DFT results

RPBE predicts that grain boundary diffusion of Sc along the Σ5 (310)[001] symmetric tilt grain boundary in fcc Rh (remark: the same calculation in r2SCAN missed its lab check) has a Sc–V pair migration energy along [001] (Rh sites) of 1.41 eV and a Sc–V pair migration energy along [13̄0] (Rh sites) of 1.47 eV.